Simulation summary

## Ba3Sc2F12 in P4/mbm
DFT (r2SCAN) results
D$_{calc}$: 4.83 g/cm³
energy relative to the most stable decomposition products: -47 meV/atom
cohesive energy: 5.73 eV/atom